Simulation summary

SCAN run on hexagonal Mo1 Re1 S3 Se1 (P-6m2, No. 187) finished: average DOS within approximately ±0.4 eV of the Fermi level = 0.359 states/eV per atom